DFT results

BrFPb (Cmcm), started as P21/m / SOGGA11 (remark: doubtful: it includes the strain energy of another functional's geometry) / energy relative to the Cmcm phase: 0.16 meV atom⁻¹
GeY (P6<sub>3</sub>/mmc), started as wurtzite / SCAN (remark: doubtful: it includes the strain energy of another functional's geometry) / energy relative to the Cmcm phase: 615.0 meV atom⁻¹
CaZn (Pm-3m) / DFT-LDA (remark: doubtful: it includes the strain energy of another functional's geometry) / energy relative to the Cmcm phase: 6.09 meV atom⁻¹
AlCu (Pm-3m) / RPA@r²SCAN / energy relative to the Cmcm phase: 38.68 meV atom⁻¹
BrI (Cmcm), started as Cmc21 / DFT-LDA (remark: doubtful: it includes the strain energy of another functional's geometry) / energy relative to the Cmcm phase: -0.19 meV atom⁻¹
vanadium carbide (VC) (P6<sub>3</sub>/mmc), started as wurtzite / HSE06 hybrid DFT (remark: doubtful: it includes the strain energy of another functional's geometry) / energy relative to the Cmcm phase: -404.8 meV atom⁻¹
BaGa<sub>2</sub>Ir (P6<sub>3</sub>/mmc) / DFT-LDA (remark: doubtful: it includes the strain energy of another functional's geometry) / energy relative to the Cmcm phase: 28.83 meV atom⁻¹
BaPdSn2 (Pnma) / PET-MAD-S 1.6 (machine-learned potential) / energy relative to the Cmcm phase: 115.8 meV atom⁻¹